Simulation summary

thortveitite-type indium disilicate was studied in DFT (r2SCAN), where its average distance d_avg from Si to the 5 nearest atoms equals 1.861 angstrom.